Computed values

With LAK on r2SCAN geometries, we obtain for an H atom (nearest O at 0.973 and 2.36 Å; its O has Ga at 2.07 Å (which has 5 O), Zn at 2.15 Å (4 O), In at 2.32 Å (5 O)) at interstitial H (charge 0; as a hydroxyl; nearest metals Ga at 2.4 Å, Zn at 2.6 Å, In at 2.7 Å, Ga at 3.2 Å and Zn at 3.2 Å) in low-density a-InGaZnO4 model with ρ = 4.75 g·cm⁻³ (remark: not checked against measurements; a learned potential made the glass; it may ionize in a larger cell) a ¹H isotropic hyperfine coupling constant of 0.2 MHz, a smallest-magnitude principal value of the ¹H hyperfine tensor of -0.7 MHz, a principal hyperfine parameter A_ii of ¹H (second largest in magnitude) of -1.0 MHz and a ¹H hyperfine coupling tensor principal component (largest in magnitude) of 2.3 MHz. With LAK on r2SCAN geometries, we obtain for an H atom (neighbours Ga at 1.64 Å (which has 3 O), Ga at 1.80 Å (3 O); nearest O at 2.62 and 2.70 Å) at an O vacancy holding one H (charge 0; as H on metal; the missing O was bonded to 2 Ga and 1 Zn; nearest metals Ga at 1.7 Å, Ga at 1.9 Å, Zn at 2.3 Å, Zn at 3.0 Å and Zn at 3.3 Å) in amorphous gallium-zinc oxide (1:1 Ga:Zn) (remark: not checked against measurements; a learned potential made the glass; it may ionize in a larger cell; this form is never the stable one in HSE06) a ¹H isotropic hyperfine coupling constant of 46.4 MHz, a smallest-magnitude principal value of the ¹H hyperfine tensor of 34.5 MHz, a principal hyperfine parameter A_ii of ¹H (second largest in magnitude) of 35.6 MHz and a ¹H hyperfine coupling tensor principal component (largest in magnitude) of 69.0 MHz.